PdNiIn2 (P3m1) | GGA-PBEsol (remark: doubtful) | mean Fermi speed: 3.663 10⁵ m/s
ZnRhTe (F-43m), (110) biaxial strain, ε = +1.2% | GGA-PBEsol | mean Fermi speed: 6.210 10⁵ m/s | strain-induced change in total energy: 1.858 meV atom⁻¹ | ⟨σ_∥⟩ (tension positive): 1.206 GPa
ruthenium monosilicide (P6_3/mmc) | TM (remark: doubtful) | mean Fermi speed: 2.657 10⁵ m/s
FeCoPtNi (Pmmm), (001) biaxial strain, ε = +0.5% | r²SCAN (remark: doubtful) | mean Fermi speed: 4.698 10⁵ m/s